| crystal | system | method | remark | result |
|---|---|---|---|---|
| a 2-atom W cluster on bare MgO(100) | lowest form found, unreacted with the surface | PBEsol | the same calculation in r2SCAN+rVV10 missed its lab check | average adatom–adatom binding energy per atom of the cluster, isolated-adatom reference (positive = attractive) 2.33 eV; E_(N−1) + E1 − EN (adsorbed clusters and isolated adatom) 4.65 eV; E_f/atom, referenced to the bulk metal 5.17 eV; average binding energy per atom of the supported cluster, free-atom reference (positive = bound) 3.97 eV |
| Mo(110)-supported Ir3 cluster | lowest form found, unreacted with the surface | RPBE | the same calculation in r2SCAN+rVV10 missed its lab check | average adatom–adatom binding energy per atom of the cluster, isolated-adatom reference (positive = attractive) 0.07 eV; E_(N−1) + E1 − EN (adsorbed clusters and isolated adatom) 0.23 eV; E_f/atom, referenced to the bulk metal -0.23 eV; average binding energy per atom of the supported cluster, free-atom reference (positive = bound) 6.75 eV |
| Cu_5 on α-cristobalite SiO2(101) with 4.9 Cl/nm² | lowest form found, unreacted with the surface | rev-vdW-DF2 | the same calculation in r2SCAN+rVV10 missed its lab check | average adatom–adatom binding energy per atom of the cluster, isolated-adatom reference (positive = attractive) 1.65 eV; E_f/atom, referenced to the bulk metal 1.76 eV; average binding energy per atom of the supported cluster, free-atom reference (positive = bound) 1.84 eV; fragmentation energy into adsorbed clusters of 3 and 2 atoms 1.83 eV |
| a 2-atom Ti cluster on bare TaC(100) | lowest form found, unreacted with the surface | PBEsol | the same calculation in r2SCAN+rVV10 missed its lab check | average adatom–adatom binding energy per atom of the cluster, isolated-adatom reference (positive = attractive) 0.56 eV; E_(N−1) + E1 − EN (adsorbed clusters and isolated adatom) 1.12 eV; E_f/atom, referenced to the bulk metal 0.94 eV; average binding energy per atom of the supported cluster, free-atom reference (positive = bound) 4.89 eV |
| a 3-atom Mg cluster on Si(111), with one H on each top Si atom | lowest form found, unreacted with the surface | PBEsol | the same calculation in r2SCAN+rVV10 missed its lab check; a cluster reacted with the surface in this method; the heaped form may be barely stable, or a saddle | average adatom–adatom binding energy per atom of the cluster, isolated-adatom reference (positive = attractive) 0.33 eV; E_(N−1) + E1 − EN (adsorbed clusters and isolated adatom) 0.69 eV; E_f/atom, referenced to the bulk metal 1.26 eV; average binding energy per atom of the supported cluster, free-atom reference (positive = bound) 0.46 eV |
| a 2-atom In cluster on bare AlN(10-10) | lowest form found, unreacted with the surface | PBEsol | the same calculation in r2SCAN+rVV10 missed its lab check | average adatom–adatom binding energy per atom of the cluster, isolated-adatom reference (positive = attractive) 0.23 eV; E_(N−1) + E1 − EN (adsorbed clusters and isolated adatom) 0.46 eV; average binding energy per atom of the supported cluster, free-atom reference (positive = bound) 2.28 eV |
| a 6-atom Ag cluster on Ir(111) | lowest form found, unreacted with the surface | r2SCAN+rVV10 | this method missed its lab check | average adatom–adatom binding energy per atom of the cluster, isolated-adatom reference (positive = attractive) 0.18 eV; E_(N−1) + E1 − EN (adsorbed clusters and isolated adatom) 0.27 eV; E_f/atom, referenced to the bulk metal 0.03 eV; average binding energy per atom of the supported cluster, free-atom reference (positive = bound) 3.14 eV; fragmentation energy into adsorbed clusters of 4 and 2 atoms 0.44 eV; fragmentation energy into adsorbed clusters of 3 and 3 atoms 0.39 eV |
| platinum cluster (n = 2) on a monolayer WS2 support | lowest form found, unreacted with the surface | PBEsol | the same calculation in r2SCAN+rVV10 missed its lab check | average adatom–adatom binding energy per atom of the cluster, isolated-adatom reference (positive = attractive) 0.16 eV; E_(N−1) + E1 − EN (adsorbed clusters and isolated adatom) 0.31 eV; E_f/atom, referenced to the bulk metal 2.93 eV |
| 6-atom W nucleus on F-covered α-Al2O3(0001) with an areal density of 15.3 bridging F atoms per nm² | lowest form found, unreacted with the surface | r2SCAN+rVV10 | this method missed its lab check; rests on an intact structure that is metastable against reacting with the surface | average adatom–adatom binding energy per atom of the cluster, isolated-adatom reference (positive = attractive) 4.15 eV; E_f/atom, referenced to the bulk metal 4.04 eV; average binding energy per atom of the supported cluster, free-atom reference (positive = bound) 4.31 eV; fragmentation energy into adsorbed clusters of 4 and 2 atoms 7.88 eV; fragmentation energy into adsorbed clusters of 3 and 3 atoms 8.67 eV |
| Al(111)-supported In3 cluster | lowest form found, unreacted with the surface | PBEsol | the same calculation in r2SCAN+rVV10 missed its lab check | average adatom–adatom binding energy per atom of the cluster, isolated-adatom reference (positive = attractive) 0.17 eV; E_(N−1) + E1 − EN (adsorbed clusters and isolated adatom) 0.31 eV; average binding energy per atom of the supported cluster, free-atom reference (positive = bound) 2.68 eV |
| 6-atom Ni cluster on the TiN(111) surface terminated with a monolayer of NH substituting for the next N layer | lowest form found, unreacted with the surface | RPBE | the same calculation in r2SCAN+rVV10 missed its lab check; a larger cell may hold a lower, longer shape; rests on an intact structure that is metastable against reacting with the surface; an idealized termination | average adatom–adatom binding energy per atom of the cluster, isolated-adatom reference (positive = attractive) 0.10 eV; E_(N−1) + E1 − EN (adsorbed clusters and isolated adatom) 0.20 eV; E_f/atom, referenced to the bulk metal 1.72 eV; average binding energy per atom of the supported cluster, free-atom reference (positive = bound) 2.42 eV; fragmentation energy into adsorbed clusters of 4 and 2 atoms 0.18 eV; fragmentation energy into adsorbed clusters of 3 and 3 atoms -1.95 eV |
| W_6 supported on single-layer h-BN | lowest form found, unreacted with the surface | rev-vdW-DF2 | the same calculation in r2SCAN+rVV10 missed its lab check | average adatom–adatom binding energy per atom of the cluster, isolated-adatom reference (positive = attractive) 4.88 eV; E_(N−1) + E1 − EN (adsorbed clusters and isolated adatom) 6.40 eV; E_f/atom, referenced to the bulk metal 3.50 eV; average binding energy per atom of the supported cluster, free-atom reference (positive = bound) 5.23 eV; fragmentation energy into adsorbed clusters of 4 and 2 atoms 7.76 eV; fragmentation energy into adsorbed clusters of 3 and 3 atoms 7.65 eV |
| Cu(111)-supported Nb3 cluster | lowest form found, unreacted with the surface | PBEsol | the same calculation in r2SCAN+rVV10 missed its lab check | average adatom–adatom binding energy per atom of the cluster, isolated-adatom reference (positive = attractive) 1.89 eV; E_(N−1) + E1 − EN (adsorbed clusters and isolated adatom) 2.63 eV; E_f/atom, referenced to the bulk metal 1.86 eV |
| Rh_2 supported on Ge(100)(2×1)-H, two H per dimer (one on each dimer atom) | lowest form found, including any reaction with the surface | PBEsol | the same calculation in r2SCAN+rVV10 missed its lab check; may include a change of the surface itself; it reacts with the surface, and a lower structure may well be missing | average adatom–adatom binding energy per atom of the cluster, isolated-adatom reference (positive = attractive) 0.46 eV; E_f/atom, referenced to the bulk metal 1.11 eV; average binding energy per atom of the supported cluster, free-atom reference (positive = bound) 5.56 eV |
| clean ZrN(100) surface with an adsorbed Rh_5 cluster | lowest form found, unreacted with the surface | r2SCAN+rVV10 | this method missed its lab check | average adatom–adatom binding energy per atom of the cluster, isolated-adatom reference (positive = attractive) 0.54 eV; E_(N−1) + E1 − EN (adsorbed clusters and isolated adatom) 1.15 eV; E_f/atom, referenced to the bulk metal 0.68 eV; average binding energy per atom of the supported cluster, free-atom reference (positive = bound) 5.10 eV; fragmentation energy into adsorbed clusters of 3 and 2 atoms 1.05 eV |
| Au4 cluster on freestanding monolayer MoS2 with one in 16 top S atoms missing | lowest form found, unreacted with the surface | r2SCAN+rVV10 | this method missed its lab check; each separated part has a vacancy of its own | average adatom–adatom binding energy per atom of the cluster, isolated-adatom reference (positive = attractive) -0.54 eV; E_(N−1) + E1 − EN (adsorbed clusters and isolated adatom) -0.80 eV; fragmentation energy into adsorbed clusters of 2 and 2 atoms -0.51 eV |
| Mo_4 on clean rutile TiO2(110) | lowest form found, unreacted with the surface | PBEsol | the same calculation in r2SCAN+rVV10 missed its lab check; depends on the slab's thickness | average adatom–adatom binding energy per atom of the cluster, isolated-adatom reference (positive = attractive) 1.77 eV; E_(N−1) + E1 − EN (adsorbed clusters and isolated adatom) 2.96 eV; E_f/atom, referenced to the bulk metal 2.19 eV; average binding energy per atom of the supported cluster, free-atom reference (positive = bound) 4.93 eV; fragmentation energy into adsorbed clusters of 2 and 2 atoms 2.98 eV |
| a 2-atom Ir cluster on Ta(110) | lowest form found, unreacted with the surface | r2SCAN+rVV10 | this method missed its lab check | average adatom–adatom binding energy per atom of the cluster, isolated-adatom reference (positive = attractive) -0.18 eV; E_(N−1) + E1 − EN (adsorbed clusters and isolated adatom) -0.36 eV; E_f/atom, referenced to the bulk metal -0.67 eV; average binding energy per atom of the supported cluster, free-atom reference (positive = bound) 8.25 eV |
| Al_4 on clean monoclinic HfO2(-111) | lowest form found, unreacted with the surface | HSE06+D3(BJ)//r2SCAN+rVV10 | the same calculation in r2SCAN+rVV10 missed its lab check; rests on an intact structure that is metastable against reacting with the surface | average adatom–adatom binding energy per atom of the cluster, isolated-adatom reference (positive = attractive) 0.49 eV |
| Ta_6 cluster on uncovered β-Mo2N(001) | lowest form found, unreacted with the surface | r2SCAN+rVV10 | this method missed its lab check; a larger cell may hold a lower, longer shape; rests on an intact structure that is metastable against reacting with the surface; the slab's magnetism may be an artefact | average adatom–adatom binding energy per atom of the cluster, isolated-adatom reference (positive = attractive) 0.93 eV; E_(N−1) + E1 − EN (adsorbed clusters and isolated adatom) 1.24 eV; E_f/atom, referenced to the bulk metal 1.09 eV; average binding energy per atom of the supported cluster, free-atom reference (positive = bound) 7.21 eV; fragmentation energy into adsorbed clusters of 4 and 2 atoms 1.65 eV; fragmentation energy into adsorbed clusters of 3 and 3 atoms 2.50 eV |
| 2-atom Co cluster on bare NiSi(010), in the setting Pnma, whose b is the shortest axis | lowest form found, including any reaction with the surface | r2SCAN+rVV10 | this method missed its lab check; may include a change of the surface itself; it reacts with the surface, and a lower structure may well be missing; the thin slab distorts; the surface is metastable, as it has a lower form | average adatom–adatom binding energy per atom of the cluster, isolated-adatom reference (positive = attractive) -0.02 eV; average binding energy per atom of the supported cluster, free-atom reference (positive = bound) 5.01 eV |
| 6-atom Cu nanocluster on β-Si3N4(10-10) whose surface holds 4.5 NH2 and 4.5 NH per nm² | lowest form found, unreacted with the surface | r2SCAN+rVV10 | this method missed its lab check; may include a change of the surface itself | average adatom–adatom binding energy per atom of the cluster, isolated-adatom reference (positive = attractive) 1.41 eV; E_(N−1) + E1 − EN (adsorbed clusters and isolated adatom) 1.99 eV |
| a 4-atom Ni cluster on monolayer MoSe2 | lowest form found, unreacted with the surface | r2SCAN+rVV10 | this method missed its lab check; rests on an intact structure that is metastable against reacting with the surface | average adatom–adatom binding energy per atom of the cluster, isolated-adatom reference (positive = attractive) 0.09 eV; E_(N−1) + E1 − EN (adsorbed clusters and isolated adatom) 0.24 eV; E_f/atom, referenced to the bulk metal 1.92 eV; average binding energy per atom of the supported cluster, free-atom reference (positive = bound) 2.93 eV; fragmentation energy into adsorbed clusters of 2 and 2 atoms 0.60 eV |
| a 3-atom Ta cluster on Ru(0001), with a quarter layer of O in hcp hollows (2×2) | lowest form found, including any reaction with the surface | r2SCAN+rVV10 | this method missed its lab check; it reacts with the surface, and a lower structure may well be missing; the slab's magnetism may be an artefact | average adatom–adatom binding energy per atom of the cluster, isolated-adatom reference (positive = attractive) 1.35 eV; E_f/atom, referenced to the bulk metal -1.73 eV; average binding energy per atom of the supported cluster, free-atom reference (positive = bound) 10.03 eV |
| a 5-atom Bi cluster on Ti(0001) | lowest form found, unreacted with the surface | PBEsol | the same calculation in r2SCAN+rVV10 missed its lab check; the program warned about an electronic state; the slab's magnetism may be an artefact | average adatom–adatom binding energy per atom of the cluster, isolated-adatom reference (positive = attractive) 0.04 eV; E_(N−1) + E1 − EN (adsorbed clusters and isolated adatom) 0.01 eV; average binding energy per atom of the supported cluster, free-atom reference (positive = bound) 4.52 eV; fragmentation energy into adsorbed clusters of 3 and 2 atoms -0.13 eV |
| a 2-atom Ru cluster on bare Si0.5Ge0.5(100), with buckled dimers (p(2×2)) | lowest form found, including any reaction with the surface | rev-vdW-DF2 | the same calculation in r2SCAN+rVV10 missed its lab check; may include a change of the surface itself; an atom lies within the surface; it reacts with the surface, and a lower structure may well be missing | average adatom–adatom binding energy per atom of the cluster, isolated-adatom reference (positive = attractive) 0.72 eV; E_f/atom, referenced to the bulk metal 1.07 eV; average binding energy per atom of the supported cluster, free-atom reference (positive = bound) 6.09 eV |
| Ni_3 cluster on the clean Ta-terminated θ-TaN(0001) surface | lowest form found, unreacted with the surface | PBEsol | the same calculation in r2SCAN+rVV10 missed its lab check | average adatom–adatom binding energy per atom of the cluster, isolated-adatom reference (positive = attractive) 0.06 eV; E_(N−1) + E1 − EN (adsorbed clusters and isolated adatom) 0.16 eV; E_f/atom, referenced to the bulk metal -0.26 eV; average binding energy per atom of the supported cluster, free-atom reference (positive = bound) 5.72 eV |
| clean RuAl(110) surface with an adsorbed Ir_2 cluster | lowest form found, unreacted with the surface | PBEsol | the same calculation in r2SCAN+rVV10 missed its lab check | average adatom–adatom binding energy per atom of the cluster, isolated-adatom reference (positive = attractive) 0.39 eV; E_(N−1) + E1 − EN (adsorbed clusters and isolated adatom) 0.77 eV; E_f/atom, referenced to the bulk metal 1.10 eV; average binding energy per atom of the supported cluster, free-atom reference (positive = bound) 7.27 eV |
| supported Ru_5 cluster on 1L HfS2 (1T polytype) | lowest form found, unreacted with the surface | r2SCAN+rVV10 | this method missed its lab check; a larger cell may hold a lower, longer shape; rests on an intact structure that is metastable against reacting with the surface | average adatom–adatom binding energy per atom of the cluster, isolated-adatom reference (positive = attractive) 0.08 eV; E_(N−1) + E1 − EN (adsorbed clusters and isolated adatom) -0.20 eV; E_f/atom, referenced to the bulk metal 2.05 eV; average binding energy per atom of the supported cluster, free-atom reference (positive = bound) 4.62 eV |
| clean GaAs(110) surface with an adsorbed Al_4 cluster | lowest form found, unreacted with the surface | PBEsol | the same calculation in r2SCAN+rVV10 missed its lab check; the flat form isn't level | average adatom–adatom binding energy per atom of the cluster, isolated-adatom reference (positive = attractive) 0.54 eV; E_f/atom, referenced to the bulk metal 0.75 eV; average binding energy per atom of the supported cluster, free-atom reference (positive = bound) 3.06 eV; fragmentation energy into adsorbed clusters of 2 and 2 atoms 1.26 eV |
| a 2-atom Cu cluster on bare NiAl(110) | lowest form found, unreacted with the surface | r2SCAN+rVV10 | this method missed its lab check | average adatom–adatom binding energy per atom of the cluster, isolated-adatom reference (positive = attractive) 0.06 eV; E_(N−1) + E1 − EN (adsorbed clusters and isolated adatom) 0.11 eV; E_f/atom, referenced to the bulk metal 0.62 eV; average binding energy per atom of the supported cluster, free-atom reference (positive = bound) 3.52 eV |
| supported Co_6 cluster on 1L PtSe2 (1T polytype) | lowest form found, unreacted with the surface | HSE06+D3(BJ)//r2SCAN+rVV10 | the same calculation in r2SCAN+rVV10 missed its lab check; a larger cell may hold a lower, longer shape; rests on an intact structure that is metastable against reacting with the surface; the program warned about an electronic state; the flat form isn't level | average adatom–adatom binding energy per atom of the cluster, isolated-adatom reference (positive = attractive) 0.60 eV; average binding energy per atom of the supported cluster, free-atom reference (positive = bound) 2.27 eV; fragmentation energy into adsorbed clusters of 4 and 2 atoms 1.76 eV |